Calculated properties

According to SevenNet-l3i5 (machine-learned potential), Bi2CoO6 (P-31m) (+1.6% uniaxial strain along [0001]) has a strain energy per atom of 0.790 meV per atom and a σ (uniaxial, tension positive) of 1.167 GPa. At the DFT-LDA level, PbSiO3 (lead(II) metasilicate) (Pm-3m) (-4.5% biaxial strain in the (001) plane) shows a strain energy per atom of 49.00 meV per atom and an average in-plane normal stress (+ tensile, − compressive) of -19.03 GPa. According to DFT (PBEsol), CaMgO2 (calcium magnesium dioxide) (Pmmn) (+0.8% biaxial strain in the (001) plane) has a strain energy per atom of 1.275 meV per atom and an average in-plane normal stress (+ tensile, − compressive) of 2.196 GPa. According to DFT (PBEsol), MgBaS2O8 (R-3) (+1.2% biaxial strain in the (10-10) plane) has a strain energy per atom of 1.148 meV per atom and an average in-plane normal stress (+ tensile, − compressive) of 1.194 GPa. According to PET-OMat-S+D3(BJ) (machine-learned potential), ThSrBr6 (R-3) (+2% biaxial strain in the (0001) plane, other dimensions held) has a strain energy per atom of 2.991 meV per atom and an average in-plane normal stress (+ tensile, − compressive) of 0.587 GPa. According to vdW-DF-cx, alpha-tin(II) sulfide (-2.4% biaxial strain in the (010) plane) (remark: doubtful: it relaxed to a cell whose proportions differ from the given one's by over 8%) has a strain energy per atom of 6.131 meV per atom and an average in-plane normal stress (+ tensile, − compressive) of -1.820 GPa. According to SevenNet-0 (machine-learned potential), Ba2N2H (C2/c) (+2% biaxial strain in the (001) plane, other dimensions held) has a strain energy per atom of 2.898 meV per atom and an average in-plane normal stress (+ tensile, − compressive) of 0.956 GPa. At the DFT-LDA level, In2Ga2BAs5 (I-4m2) (+1.5% uniaxial strain along [110]) shows a strain energy per atom of 1.110 meV per atom and a σ (uniaxial, tension positive) of 1.089 GPa. According to r²SCAN+D3(BJ), InSbTe3 (R3m) (+4.5% shear strain between [1-100] and [0001]) has a strain energy per atom of 1.024 meV per atom and a stress in shear of 0.216 GPa. At the optPBE-vdW level, tetragonal barium plumbate (+2% biaxial strain in the (100) plane, other dimensions held) shows a strain energy per atom of 8.258 meV per atom and an average in-plane normal stress (+ tensile, − compressive) of 4.138 GPa. According to MS2, AlBP2 (P-4m2) (+0.5% biaxial strain in the (001) plane) has a strain energy per atom of 0.520 meV per atom and an average in-plane normal stress (+ tensile, − compressive) of 1.112 GPa. According to r²SCAN+D3(BJ), Ga2SeS (R3m) (+2% biaxial strain in the (0001) plane) has a strain energy per atom of 7.046 meV per atom and an average in-plane normal stress (+ tensile, − compressive) of 2.488 GPa. At the DFT (PBEsol) level, CuInTe2 (copper indium ditelluride) (I-42d) (-3% uniaxial strain along [100]) shows a strain energy per atom of 2.846 meV per atom and a σ (uniaxial, tension positive) of -0.986 GPa. At the PET-OMAD-S (machine-learned potential) level, fcc iridium (Fm-3m) (-2.25% uniaxial strain along [111], other dimensions held) shows a strain energy per atom of 18.54 meV per atom and a σ (uniaxial, tension positive) of -19.20 GPa. At the DFT (PBEsol) level, Ga2In3P2Sb3 (R3m) (+1% uniaxial strain along [0001]) shows a strain energy per atom of 0.811 meV per atom and a σ (uniaxial, tension positive) of 0.912 GPa. At the SevenNet-l3i5 (machine-learned potential) level, Cu2SiS3 (Cmc21) (+1% uniaxial strain along [100]) shows a strain energy per atom of 0.445 meV per atom and a σ (uniaxial, tension positive) of 0.803 GPa.